Computed values

TASK gives substitutional W on an Ga site near the amorphous HfO2/amorphous InGa3Zn2O8 interface (4-coordinated site (all O) in amorphous InGa3Zn2O8, 0.9 Å away from interface 2) (remark: one site in one model; shallow levels aren't counted; includes a wider rearrangement of the stack) a stable charge with the Fermi level at the VBM of amorphous InGa3Zn2O8 of 3 e and a stable charge with the Fermi level at the CBM of amorphous InGa3Zn2O8 of 2 e. r2SCAN+rVV10 predicts that an antiparallel bilayer of GaSe-type InS in AbbA AccA stacking (stacking notation starts at the bottom, capitals mark anions) (remark: not checked against measurements) has an energy relative to AbbA BaaB stacking of 85.47 meV per unit cell and an interlayer spacing between the facing atomic planes of 3.762 Å.